KMgAs (P4/nmm) (+3% biaxial strain in the (100) plane, other dimensions held) was studied in PBE, where its lowest zone-centre optic mode frequency (negative when imaginary) equals 89.30 cm^-1.
Fe2CoAl (P4/mmm, no. 123) was studied in PBEsol, where its lowest zone-centre optic mode frequency (negative when imaginary) equals 152.4 cm^-1.